DFT results

BaAl$_{4}$ (Immm) (with -3% equibiaxial strain applied parallel to (100)) was studied in PBE+D3, where its DOS within ~0.4 eV of E$_{F}$ equals 0.288 states/eV per atom.
Within DFT-PBEsol, a Ru-for-Ni substitution in CoPdNiSi$_{6}$ (P3m1) (substituted fraction x = 1/4) (remark: doubtful) is found to have a DOS within ~0.4 eV of E$_{F}$ of 0.235 states/eV per atom.
A neutral vacant Ge site in W$_{3}$Ge$_{2}$Si$_{4}$ (I4/mmm) (36 atoms/cell) was studied in DFT-PBE, where its DOS within ~0.4 eV of E$_{F}$ equals 0.286 states/eV per atom.
AuAl(010) (P2$_{1}$/m) (8.7-Å-thick slab) was studied in DFT-PBE, where its DOS within ~0.4 eV of E$_{F}$ equals 0.332 states/eV per atom.
Within r2SCAN+SOC, Ag$_{5}$HgSn$_{2}$ (Pm) (remark: doubtful: the k-mesh, or the interpolation on it, may be too coarse) is found to have a DOS within ~0.4 eV of E$_{F}$ of 0.243 states/eV per atom.
FePt$_{2}$Ni$_{5}$ (P4/mmm) was studied in LAK, where its DOS within ~0.4 eV of E$_{F}$ equals 0.778 states/eV per atom, its spin polarisation near the Fermi level equals -67.17 % and its largest atomic spin magnetic moment equals 3.317 μ_B.
Within SCAN, a neutral O interstitial in IrCuAl4 (I422) (24-atom cell) is found to have a DOS within ~0.4 eV of E$_{F}$ of 0.341 states/eV per atom.
Within DFT-PBEsol, a N-for-O substitution in cubic BaMoO$_{3}$ (16.7% N substitution) is found to have a DOS within ~0.4 eV of E$_{F}$ of 0.330 states/eV per atom.